Simulation summary

According to HSE06 hybrid DFT, an ultrathin sheet of ordered SnSe₀.₂₅S₁.₇₅ (remark: doubtful) has an ionisation energy of 7.07 eV.

At the r2SCAN+rVV10 level, neutral hydrogen at an interstitial site in carbon in No. 12 (supercell size: 36 atoms) shows a total spin moment ms of the cell of 1 μB and a largest local magnetic moment (spin contribution) of 0.371 μB.